cesium tetrabromocuprate (Pnma, no. 62) by r2SCAN+rVV10 shifted to the HSE06 gap => refractive index at 589 nm (along a) 1.97, refractive index at 589 nm (along b) 1.78, refractive index at 589 nm (along c) 2.01
Sc$_{2}$AsSe (P6$_{3}$/mmc, no. 194) by r2SCAN => interband ε2 (3 eV) 7.2, interband ε2 (5 eV) 9.7
Ni$_{12}$IrGe$_{3}$ (P4/mmm, no. 123) by r2SCAN => net magnetic moment 0.29 μB per atom
Ca$_{3}$LaIn$_{2}$ (Pmc2$_{1}$, no. 26) by r2SCAN => mean Bader basin volume (Ca) 17.6 Å³, mean Bader basin volume (La) 30.6 Å³, mean Bader basin volume (In) 56.4 Å³
TiNb$_{2}$V (P4/mmm, no. 123) by r2SCAN => shear modulus 19.4 GPa, Young's modulus 55.6 GPa, Poisson ratio 0.43, density 6.99 g/cm³, hydrostatic bulk modulus 135 GPa, universal anisotropy index 1.7
Y3NiIr (C2/m) by r2SCAN => bulk modulus 74 GPa
Ag$_{3}$BiS$_{3}$ (R3c, no. 161) by r2SCAN => calculated least direct gap 1.66 eV, calculated band gap with spin-orbit coupling 0.79 eV
Ba$_{2}$TaVS$_{6}$ (C2/m, no. 12) by r2SCAN shifted to the HSE06 gap => refractive index at long wavelengths 2.97, electronic permittivity 8.82, refractive index at 589 nm 3.30, birefringence at long wavelengths 0.230, birefringence at 589 nm 0.388, onset of direct absorption at 1 per μm 1.53 eV
GdCdSbO (P4/nmm, no. 129) by r2SCAN => mean electron effective mass 1.00 electron masses
TiNbGeC (P-6m2) by r2SCAN => resistivity times mean free path along worst axis 19.3 ×10⁻¹⁶ Ω m²
MgPdPtAu (Pmmm, no. 47) by r2SCAN => quadrupole coupling size (Pd) 61.4 MHz, highest NQR line (Pd) 17.9 MHz
La$_{3}$Cu$_{2}$Zn$_{2}$P$_{4}$ (P$\bar{3}$m1, no. 164) by r2SCAN => colour CIELAB (L*) 68, colour CIELAB (a*) 1, colour CIELAB (b*) 1, colour CIELAB (C*) 1
CrAl$_{2}$ (Cmcm, no. 63) by r2SCAN => interband ε2 (0.5 eV) 14, interband ε2 (0.75 eV) 20, interband ε2 (1 eV) 22, interband ε2 (1.25 eV) 25, interband ε2 (1.5 eV) 27, interband ε2 (2 eV) 23
Y$_{2}$CrZnAs$_{2}$O$_{2}$ (P$\bar{4}$m2, no. 115) by r2SCAN+SOC => magnetic anisotropy constant -0.26 MJ/m³, magnetic anisotropy energy -0.23 meV per magnetic atom, spin magnetisation 0.34 T
Y$_{3}$BiO$_{7}$ (Cmcm, no. 63) by r2SCAN => elastic constant (C44) 82.4 GPa, elastic constant (C55) 91.7 GPa, elastic constant (C66) 77.0 GPa
CrNiPt$_{3}$ (Cmcm, no. 63) by r2SCAN => bulk modulus 225 GPa